DFT results

r²SCAN+rVV10 run on Bi2La in Cmce finished: ρ_calc = 9.35 g/cm3, energy relative to the most stable decomposition products = 10 meV per atom, cohesive energy (E_coh) = 3.98 eV/atom, total density of states (TDOS) at EF = 0.30 per eV per atom
r²SCANh run on Ta4BiKO4F16 in Pnn2 finished: formation energy per atom = -3.28 eV/atom
DFT-HSE06 run on GaCsOF2 in Pbcm finished: average volume per atom = 20.5 Å³/atom
DFT-r2SCAN run on SrK3Si8 in P6/mmm finished: net spin moment = 0.00 μ_B/atom
r²SCAN+U, harmonic run on gallium vanadate in C2221, element: V finished: minimum Γ-point optical phonon frequency using r2SCAN with a Hubbard U correction (imaginary modes negative) = -5 cm⁻¹, r2SCAN+U wavenumber of the highest optical mode at Γ excluding the non-analytical term = 1010 cm⁻¹, wavenumber of the softest cell-doubling mode from r²SCAN+U (negative when imaginary) = 16 cm⁻¹, upper limit of the r²SCAN+U phonon spectrum = 1027 cm⁻¹
r²SCAN+U run on SrSmFeO4 in Aem2, (100) surface (remark: may be polar) finished: surface energy per unit area = 2.00 J/m^2
DFT-r2SCAN run on BiLa2Rb4SbF16(001) surface in P1 finished: surface energy per unit area = 0.42 J/m^2
r²SCAN+rVV10 run on BiAlTe in Pnma, (201) surface finished: surface energy per unit area = 0.56 J/m^2
r²SCAN+rVV10 run on Cs5RbIn2Bi2As2 in C2/m finished: average volume per atom = 42.9 Å³/atom
r²SCAN+rVV10 run on rock-salt zirconium monoarsenide finished: G = 69 GPa, Young's modulus (Y) = 176 GPa
DFT-r2SCAN run on Fe4DyTe4 in Cmmm (remark: 4f moments left out) finished: highest magnetic moment on any atom = 3.01 Bohr magnetons, magnetization = 0.00 T, abs((N_↑ − N_↓)/(N_↑ + N_↓)) at EF = 0.00 %, E(lowest non-FM order) − E(FM) = -11 meV per magnetic atom
DFT-r2SCAN run on Li2Zr3N4 in P63mc, no spin finished: ρ_calc = 5.72 g/cm3, cohesive energy (E_coh) = 5.88 eV/atom, total density of states (TDOS) at EF = 0.167 per eV per atom
DFT-r2SCAN run on W3Ge(111) surface in Pm-3n finished: surface energy per unit area = 2.67 J/m^2
DFT-r2SCAN run on molybdenum dichloride dioxide in Cc finished: bulk modulus = 17 GPa
DD-RSH-CAM with spin-orbit coupling run on RbLaIn4I8 in P1 finished: calculated Eg = 2.99 eV
DFT-HSE06 run on Mg12Se2S21 in P3 finished: net spin moment = 0.00 μ_B/atom